First-principles data

With LAK on r2SCAN geometries, we obtain for an In atom (bonded to 6 O; 3.02 Å from the defect) at interstitial H (charge +1; as a hydroxyl; nearest metals In at 2.6 Å, In at 2.7 Å, In at 2.8 Å, In at 2.9 Å and In at 3.0 Å) in amorphous In-Zn mixed oxide with a molar In-to-Zn ratio of 2:1 (remark: such values missed their lab check, which had only other elements; a learned potential made the glass) a ¹¹⁵In quadrupolar coupling constant C_Q of 129 MHz. With LAK on r2SCAN geometries, we obtain for an In atom (bonded to 5 O; 2.86 Å from the defect) at an O vacancy holding two H (charge +2; as one H on metal and a hydroxyl; the missing O was bonded to 2 In and 2 Ga; nearest metals Ga at 1.9 Å, In at 2.2 Å, In at 2.3 Å, Ga at 3.3 Å and Ga at 3.5 Å) in amorphous In-Ga oxide (In:Ga = 2:1) (remark: such values missed their lab check, which had only other elements; a learned potential made the glass) a ¹¹⁵In quadrupolar coupling constant C_Q of -158 MHz. With HSE06 on r2SCAN geometries, we obtain for an In atom (bonded to 6 O; 3.31 Å from the defect) at interstitial H (charge -1; as H on metal; nearest metals Ga at 1.7 Å, In at 1.9 Å, Ga at 3.0 Å, Ga at 3.3 Å and In at 3.3 Å) in amorphous In-Ga mixed oxide with a molar In-to-Ga ratio of 1:2 (remark: such values missed their lab check, which had only other elements; a learned potential made the glass; usually not the lowest form at this charge) a ¹¹⁵In quadrupolar coupling constant C_Q of -315 MHz. With r2SCAN, we obtain for an In atom (neighbours O at 2.00, 2.04, 2.06 and 2.18 Å; nearest metal In at 3.30 Å; 2.56 Å from the defect) at interstitial H (charge +1; as a hydroxyl; nearest metals Zn at 2.4 Å, Zn at 2.4 Å, In at 2.6 Å, Ga at 2.7 Å and In at 2.9 Å) in amorphous phase of In-Ga-Zn-O with 5:1:6 cation stoichiometry (remark: such values missed their lab check, which had only other elements; a learned potential made the glass) a ¹¹⁵In quadrupolar coupling constant C_Q of 340 MHz and an electric field gradient asymmetry parameter of 0.68. With LAK on r2SCAN geometries, we obtain for an In atom (bonded to 5 O; 3.80 Å from the defect) at interstitial H (charge -1; as H on metal; nearest metals In at 2.1 Å, In at 2.2 Å, In at 2.4 Å, In at 2.5 Å and In at 3.2 Å) in In2O3 in the amorphous phase (remark: such values missed their lab check, which had only other elements; a learned potential made the glass; usually not the lowest form at this charge; includes a lasting rearrangement of the glass) a ¹¹⁵In quadrupolar coupling constant C_Q of -130 MHz. Calculations on an In atom (bonded to 5 O; to 6 O without the defect; 3.47 Å from the defect) at an O vacancy (charge +2; the missing O was bonded to 4 In; nearest metals In at 2.3 Å, In at 2.7 Å, In at 2.7 Å, In at 2.9 Å and In at 3.5 Å) in amorphous In-Zn mixed oxide with a molar In-to-Zn ratio of 5:1 with r2SCAN (remark: such values missed their lab check, which had only other elements; a learned potential made the glass; includes a lasting rearrangement of the glass; the sign means little, as η is near 1) yield a ¹¹⁵In quadrupolar coupling constant C_Q of 260 MHz and an electric field gradient asymmetry parameter of 0.96. Calculations on an In atom (bonded to 5 O and 1 H; to 6 O without the defect; 1.96 Å from the defect) at an O vacancy with one H 4.4 Å away (charge +1; as H on metal; the missing O was bonded to 2 Ga and 1 Zn; the metals nearest to the vacant site are Ga at 1.8 Å, Ga at 2.0 Å, Zn at 2.7 Å, Zn at 2.9 Å and Zn at 3.2 Å) in amorphous InGaZnO4 (cooled at 3 K/ps) with LAK on r2SCAN geometries (remark: such values missed their lab check, which had only other elements; a learned potential made the glass) yield a ¹¹⁵In quadrupolar coupling constant C_Q of -154 MHz. Calculations on an In atom (neighbours O at 2.05, 2.05, 2.14, 2.27 and 2.50 Å; nearest metal Ga at 3.12 Å; 2.28 Å from the defect) at an O vacancy (charge +2; the missing O was bonded to 2 In, 1 Ga and 1 Zn; nearest metals In at 2.3 Å, In at 2.6 Å, Zn at 2.7 Å, Ga at 2.7 Å and In at 3.4 Å) in amorphous phase of In-Ga-Zn-O with 2:3:1 cation stoichiometry with LAK on r2SCAN geometries (remark: such values missed their lab check, which had only other elements; a learned potential made the glass) yield a ¹¹⁵In quadrupolar coupling constant C_Q of -268 MHz and an electric field gradient asymmetry parameter of 0.88. Calculations on an In atom (bonded to 6 O; to 5 O without the defect; 3.02 Å from the defect) at an O vacancy (charge 0; the missing O was bonded to 3 In; nearest metals In at 1.9 Å, In at 1.9 Å, In at 2.5 Å, In at 3.0 Å and Ga at 3.4 Å) in amorphous phase of In-Ga-Zn-O with 3:2:1 cation stoichiometry with HSE06 on r2SCAN geometries (remark: such values missed their lab check, which had only other elements; a learned potential made the glass) yield a ¹¹⁵In quadrupolar coupling constant C_Q of 399 MHz.